{"compound": "InGaN2", "space_group": "Cm", "system": "[100]–[010] shear strain: +1.8%", "method": "PBE+D3(BJ)", "hole mass (harmonic mean over directions) [m_e]": 0.169, "energy relative to the unstrained cell [meV/atom]": 0.798, "shear stress [GPa]": 1.048}
{"compound": "WMoTe4", "space_group": "P-3m1", "system": "under biaxial strain of +0.8% in the (0001) plane", "method": "GLLB-SC", "remark": "doubtful", "hole mass (harmonic mean over directions) [m_e]": 0.524}
{"compound": "Pb2ZrTiO6", "space_group": "P4/mmm", "method": "rSCAN", "hole mass (harmonic mean over directions) [m_e]": 0.489}
{"compound": "HfTi3O8", "space_group": "C2/m", "system": "under biaxial strain of -2% in the (100) plane", "method": "PBE", "hole mass (harmonic mean over directions) [m_e]": 5.268}
{"compound": "Ga2Al2GeO8", "space_group": "Cm", "method": "PBEsol", "remark": "doubtful", "hole mass (harmonic mean over directions) [m_e]": 3.506}
{"compound": "NaLaS2", "space_group": "R-3m", "method": "PBEsol", "hole mass (harmonic mean over directions) [m_e]": 1.457}
{"compound": "In2GaAlO6", "space_group": "P-6m2", "system": "[0001]–[11-20] shear strain: +4.5%", "method": "PW91", "remark": "doubtful", "hole mass (harmonic mean over directions) [m_e]": 1.737}
{"compound": "Zn2SnGeO6", "space_group": "R3", "method": "PBE", "remark": "doubtful", "hole mass (harmonic mean over directions) [m_e]": 2.759}
{"compound": "HfZr2TiO8", "space_group": "C222", "system": "-3% biaxial strain in the (001) plane", "method": "PBE", "remark": "doubtful", "hole mass (harmonic mean over directions) [m_e]": 2.453}
{"compound": "21R-SiC", "system": "[0001]–[1-100] shear strain: +6.75%", "method": "GFN1-xTB (tight binding)", "hole mass (harmonic mean over directions) [m_e]": 0.893, "experiment": "unstrained SiC (6H, P63mc): hole mass = 1 m_e (single overall value)"}
{"compound": "Mg4TeSeS2", "space_group": "Cm", "method": "PBEsol", "remark": "doubtful", "hole mass (harmonic mean over directions) [m_e]": 0.637}
{"compound": "MoS2", "system": "ultrathin sheet, +1.2% in-plane biaxial strain", "method": "r²SCAN", "hole mass (harmonic mean over directions) [m_e]": 2.038, "energy relative to the unstrained cell [meV/atom]": 4.250, "mean in-plane stress, positive in tension [N/m]": 2.037}